Crystal, Case, Method, Remark, ⁷¹Ga NMR quadrupolar coupling parameter C_Q [MHz], Asymmetry η_Q of the quadrupole coupling tensor
amorphous InGaZnO4 with a low mass density of 4.75 g cm⁻³, "Ga atom (neighbours O at 1.84, 1.88 and 1.92 Å; H at 1.53 Å; nearest metal In at 2.99 Å; 1.53 Å from the defect) at an O vacancy holding one H (charge -1; as H on metal; the missing O was bonded to 1 In, 1 Ga and 1 Zn; nearest metals In at 2.0 Å, Zn at 2.0 Å, Ga at 2.0 Å, Ga at 3.0 Å and Zn at 3.7 Å)", r²SCAN, "such values missed their lab check; a learned potential made the glass; it may ionize in a larger cell; metals trap two of the electrons, and in HSE06 such forms are almost never as stable as charge +1", -30.3, 0.26